Formula & Space group & Functional & Result \\
\hline
copper tin antimonide Cu5SnSb3 & Imm2, #44 & r²SCAN+rVV10 & solar absorptance of a flat surface 23 %; plasmonic quality factor −ε1/ε2 at 633 nm 1.14; R(633 nm) 77 %; visible light transmittance of a film 10 nm thick 23 %; polarization contrast in reflectance at 633 nm 2 points; imaginary part of the interband dielectric function averaged over 800–2500 nm 69.7 \\
thallium platinum selenide Tl7PtSe8 & Fm-3m, #225 & r2SCAN meta-GGA & atomic volume 26.5 Å³/atom \\